First-principles data

compound  space group  method  formation enthalpy [eV/atom]
cubic rubidium orthovanadate (Rb3VO4)  I-43m  r2SCAN  -2.26
orthorhombic Mo3B2  Cmmm  r2SCAN  -0.39
tetragonal MnCoP  P4/nmm  r2SCAN+rVV10  -0.37
orthorhombic LiCaBi  Pnma  r2SCAN  -0.97
tetragonal Ac2NiCoO6  I4/m  r2SCAN+U  -2.49
LaIrAl  P4/nmm  PBE  -0.78
triclinic Au3O2(CO3)  P-1  r2SCAN+rVV10  -0.49
Eu4Ti3O10  I4/mmm  PBE  -3.11
cubic RaOs2O6  Fd-3m  r2SCAN  -1.63
orthorhombic Ti2O3(SO4)  F222  HSE06  -2.45
tetragonal GeSi2O6  I-42m  r2SCAN  -2.57
hexagonal Nd3NiPd2Sn3  P-62m  PBE  -0.82
Fe3Ir2  I4/mmm  r2SCAN  -0.15
Zr3V2Ir15  P4/mmm  PBE  -0.64
trigonal BaLuFe3O7  P312  r2SCAN  -2.41
monoclinic V3Cr2OsSi2  C2  r2SCAN  -0.45